r2SCAN+rVV10 run on SiO2(101) (α-cristobalite, 4.9 single silanols/nm²), band of the La-O stretch of OH bonded to La (one mode per cell) at the reacting site after the step La-O-H* + HfCl4 → La-O-HfCl3* + HCl (earlier: LaCp3 binds at O-H and loses Cp as CpH, then H2O replaces the grafted group's Cp with OH, releasing CpH (twice)), 1.6 nm² surface cell (remark: the product may have lower forms) finished: mean length of the stretching bonds = 2.238 Å, Cartesian force constant between the bond's two atoms (along the bond) = 8.7 eV/Å²